monoclinic YAl3N4 (Cm, #8), H replacing N, ordered alloy, 2a site coordinated by 2 Al and 2 Y at an average distance of 1.99 Å
functional: HSE06
nearest-neighbour distance d_NN of H (neighbour: Al), charge +2: 1.79 angstrom
hydrogen displacement from the lattice site in the +2 charge state: 0.27 angstrom
nearest-neighbour distance d_NN of H (neighbour: Al), charge +1: 1.72 angstrom
hydrogen displacement from the lattice site in the +1 charge state: 0.49 angstrom
nearest-neighbour distance d_NN of H (neighbour: Al), charge 0: 1.71 angstrom
hydrogen displacement from the lattice site in the 0 charge state: 1.42 angstrom

monoclinic Al7BN8 (Cm, #8), H replacing N, ordered alloy, 2a site coordinated by 1 B and 3 Al at an average distance of 1.83 Å
functional: DD-RSH-CAM
nearest-neighbour distance d_NN of H (neighbour: Al), charge +2: 1.93 angstrom
hydrogen displacement from the lattice site in the +2 charge state: 0.50 angstrom
nearest-neighbour distance d_NN of H (neighbour: B), charge 0: 1.20 angstrom
hydrogen displacement from the lattice site in the 0 charge state: 0.74 angstrom
nearest-neighbour distance d_NN of H (neighbour: B), charge -1: 1.21 angstrom
hydrogen displacement from the lattice site in the -1 charge state: 0.75 angstrom

AlAs, H replacing As
functional: HSE06
nearest-neighbour distance d_NN of H (neighbour: Al), charge -2: 1.62 angstrom
hydrogen displacement from the lattice site in the -2 charge state: 1.09 angstrom

monoclinic ScAl7N8 (Cm, #8), H replacing N, ordered alloy, Wyckoff 4b, NN: 3 Al + 1 Sc, d_avg = 1.91 Å
functional: r2SCAN
nearest-neighbour distance d_NN of H (neighbour: Al), charge +2: 1.94 angstrom
hydrogen displacement from the lattice site in the +2 charge state: 0.23 angstrom
nearest-neighbour distance d_NN of H (neighbour: Al), charge 0: 1.70 angstrom
hydrogen displacement from the lattice site in the 0 charge state: 1.29 angstrom
nearest-neighbour distance d_NN of H (neighbour: Al), charge -1: 1.71 angstrom
hydrogen displacement from the lattice site in the -1 charge state: 1.30 angstrom

sapphire (Al2O3), H replacing O
functional: r2SCAN
nearest-neighbour distance d_NN of H (neighbour: Al), charge 0: 1.64 angstrom
hydrogen displacement from the lattice site in the 0 charge state: 0.39 angstrom
nearest-neighbour distance d_NN of H (neighbour: Al), charge -1: 1.61 angstrom
hydrogen displacement from the lattice site in the -1 charge state: 1.74 angstrom

rhombohedral LaAlO3, H replacing O
functional: HSE06
nearest-neighbour distance d_NN of H (neighbour: Al), charge +1: 2.00 angstrom
hydrogen displacement from the lattice site in the +1 charge state: 0.01 angstrom